Q: What does PBE0-D3(BJ) give for gaseous Fe(iPr-fmd)3 (iPr-fmd: N,N'-diisopropylformamidinato) (remark: a ground state's spin is unsure)?
A: The r_min(Fe–N), centre to ligand is 2.091 angstrom, the d_max(Fe-N), center to ligand is 2.120 angstrom, the central Fe atomic charge from intrinsic atomic orbitals is 1.70 e and the Q_Bader of the central Fe is 1.80 e.

Q: What does PBE0-D3(BJ) give for gaseous Fe(Me-amd)3 (Me-amd: N,N'-dimethylacetamidinato) (remark: a ground state's spin is unsure)?
A: The r_min(Fe–N), centre to ligand is 2.086 angstrom, the d_max(Fe-N), center to ligand is 2.092 angstrom, the central Fe atomic charge from intrinsic atomic orbitals is 1.72 e and the Q_Bader of the central Fe is 1.81 e.